- Cu4Au3Al4 (I4/mmm): r2SCAN calculated bandgap 0.00 eV
- Pd4NiSr2As3 (P-4m2, #115): r2SCAN calculated bandgap 0.00 eV
- YICl2 (C2/m, #12): HSE06 calculated bandgap 4.38 eV
- Y3La4CaSe8 (R-3m, #166): r2SCAN+rVV10 calculated bandgap 0.00 eV
- Cd(H2PO4)2·2H2O (P21/c): r2SCAN+rVV10 calculated bandgap 5.13 eV
- Pt3Rh2Ta3 (Immm, #71): r2SCAN calculated bandgap 0.00 eV
- InScBa2Se5 (Cmc2_1, #36): HSE06 calculated bandgap 2.19 eV
- Na2Si3O7·H2O (P21/c): HSE06 calculated bandgap 6.42 eV
- CaMn2P4O14 (P1, #1): HSE06 calculated bandgap 2.90 eV
- HfAu3NaTe4 (P-43m, #215): r2SCAN+rVV10 calculated bandgap 0.88 eV
- AgNaKP (P2_1/m, #11): HSE06 calculated bandgap 1.50 eV
- In5AuRh6 (Cmmm, #65): r2SCAN calculated bandgap 0.00 eV
- HfY2Na2S6 (C2/m, #12): HSE06 calculated bandgap 2.95 eV
- BeTl2Br4 (P2_1/m, #11): r2SCAN+rVV10 calculated bandgap 3.65 eV
- Pa4Na3RbO12 (Im-3, #204): HSE06 calculated bandgap 5.01 eV
- Ra4CaCu2O9C (Amm2, #38): HSE06 (remark: Its Cu is formally divalent, but has no moment here. Opposed spins weren't tried, and may lie lower and have a far wider gap, so this state and its values may be false) calculated bandgap 1.94 eV